Calculated properties

Formula & Space group & System & Functional & Energy of cleavage [J m-2] \\
\hline
3R-TaS$_{2}$ & - & free-standing 2D crystal, number of layers: 2 & PBE+rVV10L & 0.32 \\
NbFeTe$_{3}$ & P2$_{1}$/m, No. 11 & free-standing 2D crystal, 1 ML & PBE+D3(BJ) & 0.55 \\
GeSb2SeTe3 & R3m & sheet, 1 layer & DFT (LDA) & 0.33 \\
4H-CdI$_{2}$ & - & free-standing 2D crystal, 1 ML & PBE+D3(BJ) & 0.22 \\
WSSe & R3m & sheet, 2 layers & PBE+D3(BJ) & 0.63 \\
Sn$_{2}$Hf$_{2}$Se$_{3}$S$_{5}$ & Cm, No. 8 & free-standing 2D crystal, number of layers: 2 & PBE+D3(BJ) & 0.38 \\
alpha-MgCl$_{2}$ & R$\bar{3}$m, No. 166 & free-standing 2D crystal, 1 ML & PBE+D3(BJ) & 0.19 \\
In$_{2}$BiSbTe$_{6}$ & Cm, No. 8 & free-standing 2D crystal, 1 ML & PBE+D3(BJ) & 0.44 \\